First-principles data

HSE06 with spin–orbit coupling predicts that hole carriers in Ba₂PCl (space group R3̄m) has a 300 K Seebeck coefficient when doped to 1e+18 carriers per cubic centimeter of 742 uV/K, a 300 K Seebeck coefficient when doped to 1e+19 carriers per cubic centimeter of 543 uV/K, a 300 K Seebeck coefficient when doped to 1e+20 carriers per cubic centimeter of 346 uV/K and a 300 K Seebeck coefficient when doped to 1e+21 carriers per cubic centimeter of 157 uV/K. r2SCAN+U predicts that mawbyite (PbFe₂As₂O₁₀H₂) has a nearest-neighbour H–O distance of 0.98 Å, a nearest-neighbour As–O distance of 1.66 Å, a nearest-neighbour Fe–O distance of 1.96 Å and a nearest-neighbour Pb–O distance of 2.59 Å. HSE06 gives the Zn 2p3/2 level in ZnH₄P₂O₄ (space group Pmma) a binding energy with respect to the top of the valence band of 1016.31 eV. r²SCAN predicts that YNbRh2Sb2 (space group Pmn21) (remark: signs depend on the cell's orientation) has a r23^el of 0.13 pm/V, a r42^el of 0.13 pm/V, a r33^el of 0.70 pm/V, a r13^el of -0.39 pm/V and a r51^el of -0.38 pm/V.